Calculated properties

| crystal | system | method | Ti-C distance (bond that the reaction forms) [Å] | Ti-C Mayer bond order (bond that the reaction forms) |
|---|---|---|---|---|
| reactant-side complex (gas-phase ligand exchange, AlH(CH₃)₂ + TiCl₄ → AlH(CH₃)Cl + Ti(CH₃)Cl₃) | S = 0 | ωB97X-D3(BJ) | 4.22 | 0.00 |